First-principles data

Compound & Space group & Method & Remark & Result \\
\hline
Hf$_{3}$ZrS$_{8}$ & R-3m & r2SCAN+SOC & The undoped crystal's own electrons and holes change the coefficient by 10 μV/K or more up to 10¹⁸ per cm³ at 900 K, and the second set's often at heavier doping and lower temperature too. Those values hang on the gap, and on giving electrons and holes the same relaxation time. r2SCAN usually makes a gap too narrow. HSE06 gives these bands a gap of 1.69 eV & intrinsic carrier concentration at 600 K 1.7e+15 cm^-3; intrinsic carrier concentration at 900 K 1.5e+17 cm^-3 \\
Yb$_{4}$Mg$_{4}$Fe$_{3}$H$_{22}$ & P-43m & HSE06+SOC & - & intrinsic carrier concentration at 900 K 6.8e+17 cm^-3 \\
PdBr$_{2}$ & C2/c & HSE06+SOC & - & intrinsic carrier concentration at 900 K 2.5e+15 cm^-3 \\
α-PbO & P4/nmm & HSE06+SOC & - & intrinsic carrier concentration at 900 K 1.2e+15 cm^-3 \\